Simulation summary

| formula | symmetry | system | theory | remark | result | expt. |
|---|---|---|---|---|---|---|
| monoclinic NbAsP | P2/c, no. 13 | - | DFT (r2SCAN) | - | V/N 17 Å³ per atom | - |
| Li2GeTe3 | Cm | Imm2 order | DFT (r2SCAN) | - | V/N 30 Å³ per atom | - |
| hexagonal AlAgSr | P-62m, no. 189 | on the lattice of SrAgIn | HSE12s | - | density of states N(E) averaged over approximately EF ± 0.2 eV 0.506 states/eV per atom | - |
| orthorhombic RhTi3 | Cmcm, no. 63 | - | DFT-PBEsol | without LO-TO splitting | ω_max(Γ) 309 cm^-1 | - |
| orthorhombic niobium pentoxide (Nb2O5) | Pmma, no. 51 | - | HSE06+BSE | - | index of refraction n at a wavelength of 589 nm accounting for electron-hole attraction 2.663 | Nb2O5 (B, C2/c): refractive index = 2.64 (at 632.8 nm) |
| orthorhombic GeAsSe | Pnna, no. 52 | - | TPSSh | - | theoretical lowest direct band-gap energy E_dir 2.341 eV | - |
| monoclinic SnCdSTe | P2/m, no. 10 | - | DFT (r2SCAN) | - | enthalpy of formation -0.4 eV per atom | - |
| tetragonal Ir2FeHf3 | P4/mmm, no. 123 | +2.4% biaxial strain in the (001) plane | DFT (LDA) | doubtful | density of states N(E) averaged over approximately EF ± 0.2 eV 0.702 states/eV per atom | - |
| monoclinic Ru3HfN4 | C2/m, no. 12 | - | vdW-DF-cx | - | V/N 10 Å³ per atom | - |
| hexagonal GaAlNp | P6/mmm, no. 191 | +1.2% biaxial strain in the (0001) plane | DFT-PBEsol | - | lattice strain perpendicular to the (0001) planes -0.947 % | - |
| BaTiRuO6 | P-31m | at 3 GPa | DFT-PBEsol | - | density of states N(E) averaged over approximately EF ± 0.4 eV 0.725 states/eV per atom | - |
| monoclinic Cr2Cu2Pb2TeS5 | Pm, no. 6 | - | PET-OMat-S (machine-learned potential) | - | enthalpy of formation -0.4 eV per atom | - |
| cinnabar (HgS) | P3221 | +1.5% biaxial strain in the (11-20) plane, other dimensions held | rev-vdW-DF2 | - | strain energy per atom 1.686 meV/atom; ⟨σ∥⟩ (tension positive) 0.708 GPa | - |
| cubic perovskite NiTlF3 | Pm-3m, no. 221 | +2% biaxial strain in the (110) plane, other dimensions held | DFT (r2SCAN) | doubtful: the result may have an error that comes from the set-up or the analysis | highest spin moment of any atom 1.742 Bohr magnetons | - |
| Sc4Bi3S | Cmmm | - | DFT-PBEsol | - | incompressibility 71 GPa | - |
| hexagonal chromium(II) sulfide (CrS) | P63/mmc, no. 194 | +1.2% biaxial strain in the (0001) plane | DFT-PBEsol | - | unit-cell parameter a 3.335 Å; unit-cell parameter c 5.608 Å; ρ 5.168 g/cc; average nearest-neighbour interatomic distance 2.382 Å; smallest first-neighbour distance of chromium 2.382 Å; distance from chromium to the furthest atom in its first coordination sphere 2.382 Å | unstrained CrS (NiAs type, P63/mmc): a = 3.455, c = 5.766 Å; unstrained CrS (hexagonal, P63/mmc): density = 4.85 g/cm³ |
| LaSn2NbO6 | R-3 | - | DFT (r2SCAN) | - | enthalpy of formation -2.4 eV per atom | - |
| orthorhombic Hg3Cd2S2Te3 | Imm2, no. 44 | - | DFT-PBEsol | - | density of states N(E) averaged over approximately EF ± 0.2 eV 0.399 states/eV per atom | - |
| rhombohedral Ir2MnMg | R-3m, no. 166 | - | hybrid DFT (HSE06) | - | density of states N(E) averaged over approximately EF ± 0.4 eV 0.322 states/eV per atom; highest spin moment of any atom 4.069 Bohr magnetons | - |
| monoclinic SnGe3Se3Te | Pm, no. 6 | +1.2% biaxial strain in the (001) plane | r2SCAN+rVV10 | - | V/N 26 Å³ per atom | - |
| trigonal Ni2ZnBr6 | P-31m, no. 162 | - | rVV10 | - | net spin moment 0.4 μB/atom | - |
| rhombohedral In4BPSb4 | R3m, no. 160 | - | PET-OMat-S (machine-learned potential) | - | min. optical phonon freq. at Γ (imag. as negative) -176.5 cm^-1 | - |
| ilmenite-type zinc metasilicate | - | +3.6% uniaxial strain along [0001], other dimensions held | MACE-MPA-0+D3(BJ) (machine-learned potential) | - | strain energy per atom 9.757 meV/atom; uniaxial stress (tension positive) 9.042 GPa | - |
| cubic NbAlPb2O6 | Fm-3m, no. 225 | +2.4% uniaxial strain along [110] | vdW-DF3-opt1 | - | theoretical energy band gap 2.4 eV | - |
| tetragonal TaRuPb2O6 | P4/mmm, no. 123 | - | TPSS | - | density of states N(E) averaged over approximately EF ± 0.2 eV 0.244 states/eV per atom; electron spin polarization in an energy window around EF -75.10 %; highest spin moment of any atom 0.763 Bohr magnetons | - |
| trigonal SnAgSb | P3m1, no. 156 | - | vdW-DF-C09 | doubtful: it relaxed to a cell whose proportions differ from the given one's by over 8% | density of states N(E) averaged over approximately EF ± 0.2 eV 0.505 states/eV per atom; average electron speed at the Fermi level 9.032 10⁵ m/s | - |
| monoclinic Co7Li4O16 | P21, no. 4 | - | r2SCAN+rVV10 | - | V/N 9 Å³ per atom | - |
| Pb4SnSTe4 | I4/mmm | - | PET-OMAD-S (machine-learned potential) | - | enthalpy of formation -0.3 eV per atom | - |
| monoclinic V4S2Te3Se3 | Pm, no. 6 | - | rVV10 | - | density of states N(E) averaged over approximately EF ± 0.4 eV 0.528 states/eV per atom; electron spin polarization in an energy window around EF -28.64 %; highest spin moment of any atom 0.872 Bohr magnetons | - |
| monoclinic C6Br6 | P21/c, no. 14 | - | r2SCAN+D3(BJ) | - | V/N 22 Å³ per atom | - |
| Cs5CoSO2 | P4/mmm | - | DFT-PBEsol | without LO-TO splitting | ω_max(Γ) 740 cm^-1 | - |
| rhombohedral Mo4Ta3 | R3m, no. 160 | - | r2SCAN-L | - | theoretical energy band gap 0.0 eV | - |